DFT results

We ran transition-state theory on rev-vdW-DF2//r2SCAN+rVV10 on the reaction O-SbCl2* + Se(SiMe3)2 → O-SbCl(Se(SiMe3))* + SiMe3Cl (ligand swap with a co-reactant; following O-H* + SbCl3 → O-SbCl2* + HCl; the grafted Sb is bonded to one O of the surface) on α-cristobalite SiO2(101) with 4.9 single silanols per nm² (1.63 nm² cell) (remark: not checked against measurements; a higher saddle may lie on the way) and found that its log10 of the surface reaction rate constant in s⁻¹, starting from the adsorbed state, at 100 °C is -3.5, its log10 of the surface reaction rate constant in s⁻¹, starting from the adsorbed state, at 200 °C is -0.4, its log10 of the surface reaction rate constant in s⁻¹, starting from the adsorbed state, at 300 °C is 1.7 and its log10 of the surface reaction rate constant in s⁻¹, starting from the adsorbed state, at 400 °C is 3.2.